- isolated Ir adatom on H-passivated Si(111) with one H per top-layer Si atom, including any reaction with the surface: rev-vdW-DF2 (remark: the same calculation in r2SCAN+rVV10 missed its lab check; it reacts with the surface, and a lower structure may well be missing) −E_ads, relative to the free atom (positive for stable adsorption) 5.35 eV
- a single Rh adatom on TiN(111), with a full layer of O in the places of the next N, and H on one O in three, unreacted with the surface: DFT (PBEsol) (remark: the same calculation in r2SCAN+rVV10 missed its lab check; rests on an intact structure that is metastable against reacting with the surface; an idealized termination) −E_ads, relative to the free atom (positive for stable adsorption) 2.51 eV